DFT results

Al₄N₆ScY (Cm, no. 8) by r2SCAN meta-GGA → shortest distance from Sc to its first shell of neighbours 2.135 Å, longest distance from Sc to its first shell of neighbours 2.235 Å
CdMg₂O₄Zn (P3m1, no. 156), +3.6% biaxial strain in the (11-20) plane by HSE06@PBE → calculated smallest direct gap 1.960 eV
Ge₂HfTi (Pmmn, no. 59) by SCAN → density of states within about 0.4 eV of the Fermi level 0.425 states/eV per atom
LiP₅YZn₆ (I4mm, no. 107), at 1.5 GPa by PBE+D3(BJ) → calculated band gap 0.00 eV